{"formula": "WMo4S5Se5", "sg": "Cm", "case": "sheet, 1 layer", "xc": "r²SCAN+D3(BJ)", "cleavage energy Ecl [J/m²]": 0.4}
{"formula": "Pd4Cu3Ga", "sg": "I4/mmm", "case": "neutral C interstitial, 32-atom cell, from the pure elements", "xc": "HSE06 hybrid DFT", "remark": "doubtful: it includes the strain energy of another functional's geometry", "energy of formation [eV]": 3.8}
{"formula": "Pd-Ni-Sn compound PdNi2Sn", "sg": "P4/mmm", "case": "substitutional Ag impurity at the Pd site (Ag(Pd)), 1 in 8", "xc": "optPBE-vdW", "remark": "doubtful: the average over energy may be far from the value at the Fermi level itself, and can even change the other way", "density of states within about 0.4 eV of the Fermi energy [states/eV per atom]": 0.592}
{"formula": "Ca-Ag-Zn compound CaAgZn4", "sg": "F-43m", "case": "neutral antisite Ca on the Ag sublattice (Ca(Ag)), 24-atom cell, from the pure elements", "xc": "DFT-LDA", "remark": "doubtful: it includes the strain energy of another functional's geometry", "energy of formation [eV]": -0.8}
{"formula": "Zr6N6Te2S", "sg": "P-31m", "xc": "r²SCAN+SOC", "mean atomic volume [Å3/atom]": 16}
{"formula": "ZrW2O8 (zirconium tungsten oxide)", "sg": "C2/c", "xc": "B3PW91", "median energy of optical transitions [eV]": 9.040}
{"formula": "Hf-Pd-Au compound Hf2Pd2Au", "case": "slab model of the (001) surface, about 10 Å thick (on the ordered crystal's own axes), with Cu for the outermost Au", "xc": "DFT (PBEsol)", "density of states within about 0.2 eV of the Fermi energy [states/eV per atom]": 0.787}
{"formula": "Zn3Si2GeP6", "sg": "C2", "xc": "HSE06 hybrid DFT", "ρ [g/cm^3]": 3.648, "average distance from each atom to its closest neighbor [Å]": 2.301, "length of lattice vector a [Å]": 12.22, "b-axis lattice constant [Å]": 5.306, "unit-cell parameter c [Å]": 7.646, "∠(a, c) of the conventional cell [deg]": 110.3}
{"formula": "Ta5Rh", "sg": "P4/mmm", "xc": "PET-OMAD-S (machine-learned potential)", "remark": "without LO-TO splitting", "maximum zone-center phonon frequency (no LO-TO splitting) [cm-1]": 180}
{"formula": "RaCuB2O5", "sg": "C2", "case": "neutral Cu self-interstitial (Cu(i)), 27-atom cell", "xc": "DFT (PBEsol)", "maximum local spin moment [Bohr magnetons]": 0.555}
{"formula": "K2CuVS4 (potassium copper vanadium sulfide)", "sg": "Fddd", "case": "(100) face, 5.3 Å film", "xc": "HSEsol", "electron affinity [eV]": 3.1}
{"formula": "Rb2LiAlF6 (rubidium lithium aluminum fluoride)", "sg": "P-3m1", "case": "substitutional Si impurity at the Al site (Si(Al)), 1 in 6", "xc": "HSE06 hybrid DFT", "remark": "doubtful: it includes the strain energy of another functional's geometry", "energy of substitution [eV]": 5.5}